Calculated properties

pre-reaction complex of the gas-phase insertion MoOCl4 + SiF2 → MoO(SiClF2)Cl3, spin-zero state | ωB97X-D3(BJ) | ΔS with respect to the free reactants at 298 K and 1 bar -152.5 J/(mol K) | Mo–F bond length (additional bond between the reactants) 2.40 Å | Mayer bond order of the additional Mo–F bond between the two reactants 0.19 | overall charge on the first reactant's atoms by Hirshfeld (stockholder) partitioning 0.11 e
intermediate along the RhCl(PF3)2 + SiH2Cl2 → Rh(SiHCl2)(PF3)2 + HCl silylation pathway in the gas phase, singlet, with only the breaking Rh–Cl and forming Rh–Si bonds present among the reacting bonds | ωB97X-D3(BJ) | ΔS with respect to the free reactants at 298 K and 1 bar -167.0 J/(mol K) | Rh–H bond length (additional bond between the reactants) 1.57 Å | Mayer bond order of the additional Rh–H bond between the two reactants 0.73 | overall charge on the first reactant's atoms by Hirshfeld (stockholder) partitioning 0.12 e
reactant complex of the gas-phase reaction HN(CH3)2 + Si(O)(OSiH3)2 → Si(OH)(OSiH3)2(N(CH3)2), singlet; second reactant: a molecular model of a silanone, which is an Si=O; surface modeled: silica | ωB97X-D3(BJ) | ΔS with respect to the free reactants at 298 K and 1 bar -179.1 J/(mol K) | overall charge on the first reactant's atoms by Hirshfeld (stockholder) partitioning 0.45 e
reactant complex of the gas-phase reaction Si(CH3)3(N(CH3)2) + Si(NH2)(OSiH3)3 → Si(CH3)3(NHSi(OSiH3)3) + HN(CH3)2, singlet; second reactant: a molecular model of an amino group on oxide; surface modeled: silicon oxynitride | ωB97X-D3(BJ) | ΔS with respect to the free reactants at 298 K and 1 bar -202.5 J/(mol K) | overall charge on the first reactant's atoms by Hirshfeld (stockholder) partitioning 0.08 e
reactant complex of the gas-phase oxidative addition Ir(EtCp) + NH3 → IrH(EtCp)(NH2), triplet spin state | ωB97X-D3(BJ) | ΔS with respect to the free reactants at 298 K and 1 bar -144.4 J/(mol K) | overall charge on the first reactant's atoms by Hirshfeld (stockholder) partitioning -0.27 e | fragment spin population of reactant 1 1.92
intermediate of the gas-phase ligand exchange IrCp(CO)2 + AlCl3 → IrCl(CO)2 + AlCpCl2, in the singlet state, with the new bonds and those yet to be cleaved | ωB97X-D3(BJ) | ΔS with respect to the free reactants at 298 K and 1 bar -173.3 J/(mol K) | overall charge on the first reactant's atoms by Hirshfeld (stockholder) partitioning 0.18 e
intermediate of the gas-phase ligand exchange Rh(C2H4)2Cp + AlCl3 → Rh(C2H4)2Cl + AlCpCl2, in the singlet state, with the new bonds and those yet to be cleaved | ωB97X-D3(BJ) | ΔS with respect to the free reactants at 298 K and 1 bar -181.6 J/(mol K) | overall charge on the first reactant's atoms by Hirshfeld (stockholder) partitioning 0.24 e
post-reaction complex of the ligand exchange RhCl3 + Zn(C2H5)2 → Rh(C2H5)Cl2 + Zn(C2H5)Cl in the gas phase, spin-zero state | ωB97X-D3(BJ) (remark: a ground state's spin is unsure) | ΔS with respect to the free reactants at 298 K and 1 bar -191.2 J/(mol K)
the product complex of the gas-phase silylation HfF4 + SiH4 → Hf(SiH3)F3 + HF, singlet | ωB97X-D3(BJ) | ΔS with respect to the free reactants at 298 K and 1 bar -109.7 J/(mol K) | overall charge on the first reactant's atoms by Hirshfeld (stockholder) partitioning -0.09 e
the reactant complex of the gas-phase oxidative addition MoCp2 + SiH2Cl2 → Mo(SiH2Cl)Cp2Cl, triplet | ωB97X-D3(BJ) | ΔS with respect to the free reactants at 298 K and 1 bar -143.2 J/(mol K) | overall charge on the first reactant's atoms by Hirshfeld (stockholder) partitioning -0.02 e | fragment spin population of reactant 1 1.98
intermediate of the gas-phase ligand exchange RuCp2 + AlCl3 → RuCpCl + AlCpCl2, in the singlet state, with the new bonds and those yet to be cleaved | ωB97X-D3(BJ) | ΔS with respect to the free reactants at 298 K and 1 bar -140.5 J/(mol K) | overall charge on the first reactant's atoms by Hirshfeld (stockholder) partitioning 0.28 e
the product complex of the gas-phase reaction Si(OCH3)3(CH2CH2CH3) + Si(O)(OSiH3)3 → Si(OCH3)3(CH2CH2CH2) + Si(OH)(OSiH3)3, doublet; second reactant: a molecular model of a non-bridging oxygen, which is an Si-O radical; surface modeled: silica | ωB97X-D3(BJ) | ΔS with respect to the free reactants at 298 K and 1 bar -224.1 J/(mol K) | overall charge on the first reactant's atoms by Hirshfeld (stockholder) partitioning 0.33 e | fragment spin population of reactant 1 0.99